First-principles data

crystal; case; theory; remark; thermochemical threshold at 0 K [eV]
the gas-phase ion-pair formation e⁻ + Mo(iPrCp)H2 → Mo(iPrCp)H⁺ + H⁻ + e⁻; -; r2SCAN-D4//ωB97X-D3(BJ); "not checked against measurements; a ground state's spin is unsure"; 8.15
electron-induced breakup of a free Se(SiH3) molecule into atomic selenium, the SiH3⁺ cation and 2 outgoing electrons; -; PBE0-D3(BJ)//ωB97X-D3(BJ); not checked against measurements; 11.40
the gas-phase dissociative electron attachment e⁻ + MoCl3I → MoCl3⁻ + I; -; ωB97M-V//ωB97X-D3(BJ); not checked against measurements; -0.61
gas-phase reaction e + C3H8 → CH3⁺ + C2H5 + 2e; parent molecule: propane; CCSD(T)//ωB97X-D3(BJ); -; 13.55
gas-phase Co(CO)2⁺ production via e⁻ + Co(CO)3 → Co(CO)2⁺ + CO + 2e⁻; -; r2SCAN-D4//ωB97X-D3(BJ); not checked against measurements; 9.08
the gas-phase dissociative ionization e⁻ + Ta(OEt)4 → Ta(OEt)3⁺ + OEt + 2 e⁻; -; ωB97M-V//ωB97X-D3(BJ); "not checked against measurements; a structure keeps a stray imaginary mode"; 9.35
the gas-phase dissociative ionization e⁻ + TaF4(NCO) → TaF4 + NCO⁺ + 2 e⁻; -; ωB97M-V//ωB97X-D3(BJ); not checked against measurements; 16.22
gas-phase dissociative electron attachment e⁻ + MgCp(NHMe) → MgCp⁻ + NHMe; -; B2GP-PLYP-D3(BJ)//ωB97X-D3(BJ); not checked against measurements; 2.20
the gas-phase dissociative electron attachment e⁻ + ZrCl4(OMe2) → ZrCl4⁻ + Me2O; -; B2GP-PLYP-D3(BJ)//ωB97X-D3(BJ); not checked against measurements; -0.72
the gas-phase dissociative electron attachment e⁻ + TiF3(NMe2) → TiF2(NMe2)⁻ + F; -; B2GP-PLYP-D3(BJ)//ωB97X-D3(BJ); "not checked against measurements; a ground state's spin is unsure"; 5.46
formation of the ZrBr3⁺/Br⁻ ion pair in electron collisions with free ZrBr4 molecules; -; CCSD(T)//ωB97X-D3(BJ); not checked against measurements; 8.63
F-loss channel forming CH3CF⁻ in DEA to gaseous CH3CF2; parent molecule: 1,1-difluoroethyl radical; PBE0-D3(BJ)//ωB97X-D3(BJ); not checked against measurements; 4.49
the gas-phase dissociative electron attachment e⁻ + CrOF2 → CrF2⁻ + O; -; ωB97M-V//ωB97X-D3(BJ); "not checked against measurements; unsure, as CCSD(T) disagrees"; 3.04
the gas-phase dissociative ionization e⁻ + HfHCl2 → HfCl2 + H⁺ + 2 e⁻; -; ωB97M-V//ωB97X-D3(BJ); not checked against measurements; 16.37
gas-phase dissociative ionization e⁻ + Ru(CO)(PMe3) → Ru(PMe3)⁺ + CO + 2 e⁻; -; r2SCAN-D4//ωB97X-D3(BJ); "not checked against measurements; a ground state's spin is unsure"; 8.30
the gas-phase dissociative ionization e⁻ + TaCl5 → TaCl4 + Cl⁺ + 2 e⁻; -; CCSD(T)//ωB97X-D3(BJ); not checked against measurements; 16.50
I-loss channel forming SiI3⁻ in DEA to gaseous SiI4; -; r2SCAN-D4//ωB97X-D3(BJ); not checked against measurements; -0.39
MoO(NH2) + O⁻ channel of DEA to gaseous MoO2(NH2); -; r2SCAN-D4//ωB97X-D3(BJ); not checked against measurements; 5.30
gas-phase ion-pair formation e⁻ + AlH2(vinyl) → AlH2⁺ + C2H3⁻ + e⁻; -; ωB97M-V//ωB97X-D3(BJ); not checked against measurements; 10.24
gas-phase dissociative ionization e⁻ + ZnMe(iPr) → ZnMe + iPr⁺ + 2 e⁻; -; ωB97M-V//ωB97X-D3(BJ); "not checked against measurements; unsure, as CCSD(T) disagrees"; 9.89
dissociative (e,2e) reaction of gas-phase CoF4 leading to neutral CoF3 and the F⁺ ion; -; r2SCAN-D4//ωB97X-D3(BJ); not checked against measurements; 20.06
the gas-phase dissociative electron attachment e⁻ + Si(NHMe) → Si + NHMe⁻; -; B2GP-PLYP-D3(BJ)//ωB97X-D3(BJ); not checked against measurements; 3.79
gas-phase dissociative electron attachment e⁻ + dmamp → CH2NMe2⁻ + Me2CO; parent molecule: 1-dimethylamino-2-methyl-2-propoxyl radical; r2SCAN-D4//ωB97X-D3(BJ); not checked against measurements; 0.29
the gas-phase dissociative electron attachment e⁻ + SnMe(OMe)3 → Sn(OMe)3⁻ + CH3; -; B2GP-PLYP-D3(BJ)//ωB97X-D3(BJ); not checked against measurements; -0.27